Simulation summary

According to r²SCAN+rVV10 with HSE06 band edges, Cmc21 Si2N2O(100) on Pnma Ca2SiO4(010) has a valence band step from Ca2SiO4 to Si2N2O of -0.08 eV and a conduction band step from Ca2SiO4 to Si2N2O of 0.64 eV.
At the r²SCAN level, TiSi in contact with Cd2SeTe(110) shows a specific interfacial energy of 0.30 J m-2.
At the r²SCAN level, Pd2Si on β-Ga2O3(-201) shows a specific interfacial energy of 1.53 J m-2.
According to HSE06 + spin-orbit coupling, the In0.0625Al0.5Ga0.4375N/Ga0.75Al0.25N heterojunction, strained to GaN (0001) has a conduction band step from In0.0625Al0.5Ga0.4375N to Ga0.75Al0.25N of -0.084 eV, a calculated energy gap of In0.0625Al0.5Ga0.4375N of 3.799 eV and a calculated energy gap of Ga0.75Al0.25N of 3.683 eV.
According to r²SCAN+rVV10, ML GaS contacted by ZrC(100) has an unrelaxed work of adhesion of 0.396 J m-2, an interface distance d of 3.176 Å, a WF of the contact of 4.051 eV and a vacuum-level shift ΔE_vac upon sheet adsorption of -0.060 eV.
According to HSE06 + spin-orbit coupling, the InP0.0625As0.9375/Al0.25In0.75P heterojunction, strained to InAs0.1875P0.8125 (001) has a conduction band step from InP0.0625As0.9375 to Al0.25In0.75P of 0.765 eV, a valence band step from Al0.25In0.75P to InP0.0625As0.9375 of 0.531 eV, a calculated energy gap of InP0.0625As0.9375 of 0.382 eV and a calculated energy gap of Al0.25In0.75P of 1.678 eV.
According to r²SCAN with hybrid band edges, amorphous Ti0.7Sr0.3O1.24N0.31/4H-SiC (remark: a learned potential made the glass) has a valence band step from Ti0.7Sr0.3O1.24N0.31 to 4H-SiC of 1.35 eV.
According to r²SCAN with HSE06 band edges, largely disordered IrLu/amorphous HfO2 (remark: a learned potential made the glass; doubtful) has a p-type Schottky barrier height of 4.338 eV.
According to r²SCAN, S replacing Ge or Si at the interface between Si0.5Ge0.5 and the Si(001) substrate (at a coverage of 1.69 × 10¹⁴ atoms cm⁻²) (remark: the alloy is an ordered stand-in) has an E(Si site, interior of Si) − E(main interface site) of 0.03 eV, an energy at the substitutional site in the sixth Si atomic layer relative to the main interface site of 0.03 eV, an energy change on moving the impurity from the main interface site to a substitutional site in the third atomic layer of Si of 0.03 eV, an energy with respect to the main interfacial site when replacing Si in the first atomic layer of silicon of 0.01 eV, a ΔE vs. main interface site (Ge site, Si0.5Ge0.5 atomic layer 1) of 0.03 eV and a site energy when replacing germanium in the second atomic layer of Si0.5Ge0.5, with the main interface site taken as zero of 0.00 eV.
At the r²SCAN+rVV10 level, the α-silicon nitride-structured Si3N4(0001)–Ag(001) interface (remark: this method failed its lab check) shows an interfacial work of separation of 0.89 J m-2, a work of adhesion W_ad (at most 2γ_metal) of 0.89 J m-2 and a wetting angle of 108 deg.
At the HSE06 + spin-orbit coupling level, the Ge/Hg0.0625Mg0.9375S0.5625Se0.4375 heterojunction, strained to Ge (110) shows a valence band step from Hg0.0625Mg0.9375S0.5625Se0.4375 to Ge of 2.411 eV, a calculated energy gap of Ge of 0.716 eV and a calculated energy gap of Hg0.0625Mg0.9375S0.5625Se0.4375 of 3.347 eV.
At the r²SCAN+rVV10 level, a tetragonal Mn2Au(001)/rhombohedral SrNiF6(11-20) junction (remark: this method failed a lab check: work of separation) shows an interfacial work of separation of 3.78 J m-2.
At the r²SCAN level, PtSi in contact with Si(111), with segregated As shows a specific interfacial energy of 0.75 J m-2.
According to r²SCAN+rVV10 with HSE06 band edges, rhombohedral InSe(0001) deposited on rhombohedral Ba3P2O8(0001) has a valence band step from Ba3P2O8 to InSe of -0.04 eV and a conduction band step from Ba3P2O8 to InSe of -5.97 eV.
At the r²SCAN+rVV10 level, a rhombohedral GeSb2Te4(0001)/cubic ZnTe(111)B junction shows an interfacial work of separation of 0.38 J m-2, a d_min (film–substrate) of 2.69 Å and a potential step due to the interface dipole of -1.28 eV.
At the r²SCAN+rVV10 level, a hexagonal Mo2GaC(0001)/monoclinic ZrS3(001) junction shows a d_min (film–substrate) of 2.34 Å and a potential step due to the interface dipole of 0.14 eV.